First-principles data

## MoIr5Al4 (P4/mmm), (101) surface, 8.6 Å film
PET-MAD-S 1.6 (machine-learned potential) results
specific surface energy: 2.92 J m-2

## ZrSSe (P63mc)
r²SCAN+D3(BJ) results
lattice constant a: 3.730 Å
c-axis lattice parameter: 12.17 Å

## ScI3, scandium-site titanium (Ti_{Sc}) in a sheet, 1 in 8
N12-SX results
E_vac − E_VBM: 6.41 eV

## InHf6Sb (Pm-3), antimony-site tin (Sn_{Sb}), 1 in 4
PBEsol results
substitutional energy: 0.13 eV